First-principles data

Formula; Symmetry; System; Method; Remark; Result
H interstitial near where Al2O3 meets the (0001) face of GaN; -; Al2O3 on N-face GaN(000-1), interface 2, 3.5 Å deep in the GaN, 1 N neighbours for q = +1, 3 Ga for q = -1; HSE06 hybrid DFT; "one site in one model; its depth differs with its charge"; "spin-only total magnetic moment of the supercell, charge state +1 0.00 μB; distance from the H atom to its nearest bonded neighbor, N, in the +1 charge state 1.014 angstrom; Q(H) from IAO analysis, charge state +1 0.27 e"
ruthenium replacing aluminum at an asymmetric Σ27 (1 -4 1)/(-11 -4 5) grain boundary with 35.4° misorientation in CsCl-structured RuAl; -; antisite coverage 1.77 atoms/nm², most stable arrangement identified; r2SCAN + Landauer transport; "this method missed its lab check on pure metals' clean boundaries; without spin, though a magnetic state lies lower"; "specific resistance 1.87 fΩ m²; average reflection probability R for electrons incident from the (1 -4 1) grain 70.8 %; average reflection probability R for electrons incident from the (-11 -4 5) grain 71.9 %; Landauer conductance per unit area 0.3815 ×10¹⁵ S/m²"
the reaction RhH(PF3)* → RhH* + PF3* on Al/Rh-terminated RhAl(110); -; -; optB88-vdW//rev-vdW-DF2; "the same calculation in rev-vdW-DF2 missed its lab check; the barrier may be too low, as DFT didn't follow the whole path; an earlier saddle may be higher"; barrier height from the adsorbed reactant to the transition state 0.97 eV
MoO2Br2* + H* → MoO2Br* + HBr* on Si-terminated tetragonal MoSi2(112); -; -; rev-vdW-DF2; -; "d(Mo–Br) at the transition state for the bond being cleaved 3.70 angstrom; length of the forming Br-H bond in the transition state 1.75 angstrom; abs(ν_imag) at the TS, rigid slab 709 cm-1; transition-state net Bader charge of the adsorbate -2.02 e; zero-point energy correction to the forward activation energy -0.11 eV"
TiN(001)/a-Al2O3/TiN(001) MIM structure with 5.2 added oxygen atoms per nm²; -; "Al atom (bonded to 5 O at 1.78 to 2.09 Å; 2.1 Å from the defect's centre; 3.8 Å into the amorphous Al2O3 from the electrode's outer plane) at interstitial H (2.5 Å into the amorphous Al2O3 from the electrode's outer plane) in a stack"; PBEsol ΔSCF on r2SCAN geometries; "atoms' shifts narrowly missed their lab check; one small model of the interface; the stack has a lower, rebuilt form; the oxide's binding energies are probably too high"; Al 2p XPS peak position in binding energy (E_F = 0, calibrated to one measured peak) 74.65 eV
silicon (Si); -; substitutional Fe impurity (FeSi), most stable configuration of each charge state; DD-r2SCAN; the spin is unsure; "lowest principal elastic dipole moment at charge 0 (positive sign: defect expands the lattice) -3.7 eV; P_2 (q = 0), elastic dipole tensor eigenvalue with P_1 ≤ P_2 ≤ P_3 (positive for expansion) 3.1 eV; largest eigenvalue of the defect force-dipole tensor at charge 0 (positive when the defect expands the lattice) 3.1 eV"
clean NiAl(110); -; "HfCl4 adsorbed on a full inhibitor layer of aniline (bound by aniline → C6H6N* + ½ H2; 4.3 per nm²), supercell area of 0.92 nm²"; r2SCAN+rVV10; -; "nearest-neighbour distance from the molecule's Hf to inhibitor C 3.03 angstrom; h(Hf) of the precursor above the uppermost heavy atom of the unperturbed layer 2.1 angstrom; net Bader charge on the adsorbed molecule -0.03 e"
hydroxylated monoclinic HfO2(001), with 7.6 bridging OH per nm²; -; "reaction O-H* + (O)2HfCl2* → (O)3HfCl* + HCl (later ligand exchange; following O-H* + HfCl4 → O-HfCl3* + HCl and then O-H* + O-HfCl3* → (O)2HfCl2* + HCl; the grafted Hf is bonded to three O of the surface; one surface proton has also moved), 1.06 nm² cell"; RPBE//r2SCAN+rVV10; "r2SCAN+rVV10 missed its lab check on barriers; may be largely strain; the saddle may be that of another motion"; "activation barrier 0.81 eV; ΔE‡_rev (referenced to an intermediate) 0.44 eV; overall reaction barrier, maximum energy rise from any state to a subsequent state, including product desorption 0.81 eV"
amorphous AlN; -; one He atom, at one cell's bottleneck, in a ring of 4 Al and 4 N atoms, centred 1.82 Å from the nearest atom of the undisturbed glass, closest contact He to Al 1.96 Å; PBE0-D3(BJ) on r2SCAN+rVV10 geometries; "not checked against measurements; a learned potential made the glass"; "overall permeation barrier along the optimal minimum-energy path (MEP) through the glass, referenced to the isolated gas species 2.34 eV; bottleneck energy of the easiest diffusion path through the glass, relative to the most stable site 1.75 eV"
reaction Ti(N(CH3)2)2Cl* + Al(CH3)3Cl* → Ti(N(CH3)2)2(CH3)Cl* + Al(CH3)2Cl* on Al-terminated Al3Ti(110); -; -; optB88-vdW//rev-vdW-DF2; "this method puts whole depositions too far uphill; an adsorbate has partly split"; Δ_rE for separately adsorbed species -0.10 eV
gas-phase dissociative ionization e⁻ + GeCl(OEt) → GeCl⁺ + OEt + 2 e⁻; -; -; ωB97M-V//ωB97X-D3(BJ); "not checked against measurements; a structure keeps a stray imaginary mode"; E_th (thermochemical, 0 K) 11.17 eV
aqueous-phase ligand substitution [Ca(H2O)9]²⁺ + C5H7O2⁻ → [Ca(C5H7O2)(H2O)5]⁺ + 4 H2O; -; ligand, in any protonation state: acetylacetonate; r2SCAN-D4/SMD//B3LYP-D4 with no outer waters; "the same calculation in ωB97M-V/SMD missed its lab check; the method's mean absolute error on like measurements is 8.8 log units"; log K for binding at 25 °C 12.4
Si–H bond cleavage by water, assisted by aqueous H3PO4, in SiH(SiH3)2-H (a cluster model of Si); -; 3 more waters included explicitly, 1 mol dm⁻³ etchant, proceeds directly with no adduct; DLPNO-CCSD(T)/CBS//B3LYP-D4 plus ωB97M-V/SMD solvation; "this method missed its lab check; the change with temperature is unreliable"; "per-bond log10 TST rate (rate in s⁻¹) for 1 M etchant at T = 80 °C -11.1; per-bond log10 TST rate (rate in s⁻¹) for 1 M etchant at T = 160 °C -8.4"
the gas-phase reaction VO(OtBu)3 → VO(OH)(OtBu)2 + Me2C=CH2; -; -; PBE0-D3(BJ); -; "absolute wavenumber of the transition state's imaginary normal mode 640 cm-1; r‡(C···H), breaking 1.167 angstrom; r‡(O···C), breaking 2.542 angstrom; O-H distance of the forming bond at the TS 1.642 angstrom"
H-loss channel forming GaH2(CO)⁻ in DEA to gaseous GaH3(CO); -; -; PBE0-D3(BJ)//ωB97X-D3(BJ); not checked against measurements; E_th (thermochemical, 0 K) 1.79 eV
reaction Si2* → 2 Si* on Al-terminated θ-CuAl2(001); -; -; r2SCAN+rVV10//rev-vdW-DF2; "the same calculation in rev-vdW-DF2 missed its lab check; an earlier saddle may be higher; no saddle was found on the path"; barrier along the proposed path, relative to the adsorbed reactant 0.27 eV
inward diffusion of N at the Cu(111) surface; -; 2.0 N atoms/nm², from its most stable site on the surface to that up to 2.15 Å deep; BEEF-vdW on rescaled rev-vdW-DF2 geometries; -; overall ΔE‡ (no ZPE correction) 0.56 eV
scandium-doped Hf0.5Zr0.5O2 in the polar Pca2_1 phase, Sc on 6.25% of cation sites with compensating V_O on 1.56% of O sites; -; (111) thin film under +3% epitaxial strain, equal biaxial, one Hf15Zr15Sc2O63 SQS supercell, single-domain, Cartesian 1 along the longest lattice vector of the polar cell, 3 along +P with fluorite as the zero of polarization; DFT (PBEsol); not checked against measurements; "piezoelectric tensor component e33 -1.83 C/m²; piezoelectric tensor component e31 -3.51 C/m²; piezoelectric tensor component e32 -2.55 C/m²; piezoelectric tensor component e15 -0.44 C/m²; piezoelectric tensor component e24 0.87 C/m²"
bare InP(110); -; "surface P atom (bonded to 3 In, and to F of the adsorbate; 0.4 Å below the adsorbate-free surface's top heavy atom) beside reacted XeF2 (split into Xe (with no bond to the surface), F (on P) and F (on In)), coverage 0.68 per nm²"; PBEsol ΔSCF on r2SCAN+rVV10 geometries; "its lab check passed, but had no case like this; other products may be lower"; "P 2p3/2 XPS binding energy referred to the vacuum level of the surface before adsorption and calibrated to a single measured peak 135.28 eV; XPS chemical shift of P 2p3/2 from the substrate component 1.77 eV"
titanium aluminide (TiAl); P4/mmm, no. 123; SISF on (111), 1/6[11-2] shift, compressed by 3% perpendicular to the fault, work against the constant load included; r2SCAN meta-GGA; "this method missed its lab check; a lower, probably false magnetic state was set aside"; fault energy per unit area 168 mJ/m²
reaction cyclo[C(CH2CH3)CH2CH2CHCH]* → EtCpH* + H* on Si-terminated CoSi2(111); -; EtCpH: 1-ethylcyclopentadiene; rev-vdW-DF2; not checked against measurements; Δ_rE for separately adsorbed species 0.14 eV
ordered In0.125Al0.875N; Cm, no. 8; C at the Al position (CAl), chemically ordered alloy, 4b site, 4 N neighbors, mean bond length 1.89 Å; r2SCAN with HSE06 band edges; "the host's gap may be too narrow; this method missed its lab check"; "(1+/0) defect level above the top of the valence band 3.30 eV; (1+/0) defect level below the bottom of the conduction band 1.23 eV; (0/1-) defect level above the top of the valence band 3.94 eV; (0/1-) defect level below the bottom of the conduction band 0.59 eV"
hydroxylated monoclinic ZrO2 (-111) facet with 4.5 μ-OH groups per nm²; -; "O atom (in Cl2HHfO; bonded to H and Hf, and to Zr of the surface) of the adsorbed product of the step O-HfCl3* + H2O → O-HfCl2(OH)* + HCl (earlier: HfCl4 binds at O-H and loses Cl as HCl), 0.75 nm⁻² coverage"; r2SCAN+rVV10; the product may have lower forms; "interatomic distance between bonded O and H atoms 0.97 angstrom; interatomic distance between bonded O and Hf atoms 2.17 angstrom; length of the O-Zr bond to the substrate 2.18 angstrom; height along the surface normal, measured from the adsorbate-free slab's topmost heavy atom 0.9 angstrom"
pseudomorphic Os on Mg(0001); -; -; DFT (PBEsol); the same calculation in r2SCAN+rVV10 missed its lab check on wetting; "formation energy per atom of monolayer 1 relative to the unstrained bulk metal (negative = wetting) 3.08 eV; film growth energy per atom for monolayer 2, referenced to the relaxed bulk metal 0.76 eV; film growth energy per atom for monolayer 3, referenced to the relaxed bulk metal 0.84 eV; γ(1 ML/substrate) − γ(bare substrate), with μ_metal = E_bulk 5.64 J/m²; average energy per atom to desorb the whole first monolayer as free atoms 6.39 eV; burial energy per atom of the first monolayer, below the substrate's top layer -1.52 eV"